{"compound": "B1 BaS", "method": "DFT-r2SCAN", "electron effective mass m* [mₑ]": 0.44}
{"compound": "tetragonal C₂SiTi", "space_group": "#115", "system": "on the lattice of GeSiC2", "method": "DFT-PBE", "electron effective mass m* [mₑ]": 0.51}
{"compound": "cubic Mg₃PbSe₄", "space_group": "#215", "method": "DFT (LDA)", "electron effective mass m* [mₑ]": 0.91}
{"compound": "antiperovskite AuK₃O", "method": "mBJ", "electron effective mass m* [mₑ]": 0.52}